When RhPtZnGa (Pmmm) is calculated with BLYP, the N(E) within ~0.2 eV of E$_F$ is 0.256 states/eV per atom. When YAuNiGe$_2$ (I$\bar{4}$m2) is calculated with DFT (r2SCAN), the (ρλ)_c is 9.520 10⁻¹⁶ Ω m². When Mg$_2$HgO$_3$ (C2/m) is calculated with DFT (r2SCAN), the mean atomic volume is 12 Å³ per atom. When Cu$_2$InAlS$_4$ (I$\bar{4}$2m) (-4.5% uniaxial strain along [001]) is calculated with r²SCAN+D3(BJ)-ATM, the energy difference ΔE with respect to the unstrained lattice is 6.689 meV atom⁻¹ and the σ (uniaxial, tension positive) is -2.328 GPa. When Ga$_3$Al$_2$N$_4$P (Cm) (+2% biaxial strain in the (010) plane) is calculated with DFT-PBEsol (remark: without LO-TO splitting), the top zone-centre optical mode is 646 1/cm. We ran DFT-PBEsol on Pb4SSe2Te (P4mm) (remark: without LO-TO splitting) and found that its top zone-centre optical mode is 190 1/cm. When Bi$_2$O$_2$ClI (P4mm) is calculated with mBEEF, the hole effective mass (harmonic mean over directions) is 0.706 m_e. When PtSn$_3$S$_7$Se (R3m) is calculated with DFT-PBEsol, the Debye temperature (elastic) is 268.5 K.